First-principles data

ωB97M-V/SMD//B3LYP-D4 gives Si–Si oxidation by HO₂⁻(aq) in silicon modeled as the SiF₃-SiH₃ cluster (3 further explicit waters, etchant at 1 mol/L, multistep oxidation) (remark: this method missed its lab check) a maximum Gibbs energy rise from the reactants or any minimum to a later transition state at 25 °C of 66.2 kJ mol⁻¹ and a log10 of the per-bond transition state theory rate in s⁻¹ at 25 °C in 1 M etchant of 1.2.
LC-ωPBE-D3(BJ)/SMD//B3LYP-D4 gives the aqueous cleavage of the Si-Si bond of Si(OSiH3)3-SiH3 (a cluster model of silicon under its native oxide) by F⁻ (3 further explicit waters, etchant at 1 mol/L, associative path) (remark: this method missed its lab check) a maximum Gibbs energy rise from the reactants or any minimum to a later transition state at 25 °C of 83.3 kJ mol⁻¹ and a log10 of the per-bond transition state theory rate in s⁻¹ at 25 °C in 1 M etchant of -1.8.
r²SCAN-D4/SMD//B3LYP-D4 predicts that the acid hydrolysis of the Si–C bond in Si(OH)₃-CH₂SiH₃ (a cluster model of SiC or SiCO) by H₃O⁺ in aqueous solution (3 further explicit waters, etchant at 1 mol/L, dissociative path) (remark: this method missed its lab check; probably too high, as the hydronium must stay beside the bond) has a maximum Gibbs energy rise from the reactants or any minimum to a later transition state at 25 °C of 146.1 kJ mol⁻¹ and a log10 of the per-bond transition state theory rate in s⁻¹ at 25 °C in 1 M etchant of -12.8.
ωB97M-V/SMD//B3LYP-D4 gives H₃PO₄-mediated Si–N bond hydrolysis in Si(NH₂)₃–NHCH₃ (SiCN cluster model) in water (3 further explicit waters, etchant at 1 mol/L, associative path) (remark: this method missed its lab check; probably overstates the barrier, as another protonated group would leave first; another path, with a much lower barrier, may be taken instead; ωB97M-V's Si-N barriers are far below those from measured etch rates) a maximum Gibbs energy rise from the reactants or any minimum to a later transition state at 25 °C of 43.9 kJ mol⁻¹ and a log10 of the per-bond transition state theory rate in s⁻¹ at 25 °C in 1 M etchant of 5.1.
r²SCAN-D4/SMD//B3LYP-D4 gives the aqueous oxidation of the Ge-H bond of Ge(SiH3)F2-H (a cluster model of SiGe) by HO2⁻ (3 further explicit waters, etchant at 1 mol/L, multistep oxidation) (remark: this method missed its lab check; ωB97M-V's barriers for Ge and SiGe are far above those from measured etch rates) an activation free energy at 25 °C (largest rise from the reactants or any earlier minimum, on or off the pathway) of 73.5 kJ mol⁻¹ and a log10 of the per-bond transition state theory rate in s⁻¹ at 25 °C in 1 M etchant of -0.1.
ωB97M-V/C-PCM//B3LYP-D4 gives Si-O hydrolysis of Si(NH₂)₂(OH)-OSiH₃ (SiON cluster model) by H2O(l) (3 further explicit waters, in pure water, an alternative to the lowest path found, associative path) (remark: this method missed its lab check) a maximum Gibbs energy rise from the reactants or any minimum to a later transition state at 25 °C of 71.6 kJ mol⁻¹.
r²SCAN-D4/SMD//B3LYP-D4 predicts that the breaking of the Si-Sn bond in a cluster model of SiGeSn, SiH₂(OH)-SnH₃, on reaction with HF₂⁻ in the aqueous phase (3 further explicit waters, etchant at 1 mol/L, direct path with no adduct) (remark: this method missed its lab check) has a maximum Gibbs energy rise from the reactants or any minimum to a later transition state at 25 °C of 46.6 kJ mol⁻¹ and a log10 of the per-bond transition state theory rate in s⁻¹ at 25 °C in 1 M etchant of 4.6.
ωB97M-V/SMD//B3LYP-D4 gives NH₃-mediated Si–O bond hydrolysis in SiF₃–OSiH₃ (SiO₂ cluster model) in water (3 further explicit waters, etchant at 1 mol/L, an alternative to the lowest path found, associative path) (remark: this method missed its lab check) a maximum Gibbs energy rise from the reactants or any minimum to a later transition state at 25 °C of 59.7 kJ mol⁻¹.
PBE0-D3(BJ)/SMD//B3LYP-D4 gives the aqueous cleavage of the Si-Si bond of Si(OH)3-SiH2BH3⁻ (a cluster model of boron-doped silicon) by F⁻ (3 further explicit waters, etchant at 1 mol/L, associative path) (remark: this method missed its lab check; continuum solvation is poor at so high a charge) a maximum Gibbs energy rise from the reactants or any minimum to a later transition state at 25 °C of 112.9 kJ mol⁻¹ and a log10 of the per-bond transition state theory rate in s⁻¹ at 25 °C in 1 M etchant of -7.0.
ωB97M-V/SMD//B3LYP-D4 gives the aqueous cleavage of the Si-Ge bond of Si(GeH3)(OH)2-GeH3 (a cluster model of SiGe) by F⁻ with NH4⁺ (3 further explicit waters, etchant at 1 mol/L, its parts already together, associative path) (remark: this method missed its lab check; ωB97M-V's barriers for Ge and SiGe are far above those from measured etch rates) a maximum Gibbs energy rise from the reactants or any minimum to a later transition state at 25 °C of 35.0 kJ mol⁻¹ and a common logarithm of the transition-state theory (TST) rate per bond per second with 1 molar pre-associated etchant at 25 °C of 6.7.
ωB97M-V/SMD//B3LYP-D4 gives the aqueous oxidation of the Si-H bond of Si(SiH3)3-H (a cluster model of silicon) by H2O2 with F⁻ (3 further explicit waters, etchant at 1 mol/L, its parts already together, an alternative to the lowest path found, multistep oxidation) (remark: this method missed its lab check) a maximum Gibbs energy rise from the reactants or any minimum to a later transition state at 25 °C of 135.2 kJ mol⁻¹.
PBE0-D3(BJ)/SMD//B3LYP-D4 predicts that the aqueous cleavage of the Sn-O bond of Sn(OH)3-OZn(OH)(H2O)2 (a cluster model of an oxide of In, Ga, Zn or Sn, such as IGZO or ITO) by OH⁻ (3 further explicit waters, etchant at 1 mol/L, hydrolysis) (remark: this method missed its lab check; the metal has fewer neighbors than in many solids, so may react far more easily than its film; the metal may hold too few waters; ωB97M-V's barriers on metals are below measured ones; forms with a further bridge, which can be much lower, were left out) has a maximum Gibbs energy rise from the reactants or any minimum to a later transition state at 25 °C of 50.3 kJ mol⁻¹ and a log10 of the per-bond transition state theory rate in s⁻¹ at 25 °C in 1 M etchant of 4.0.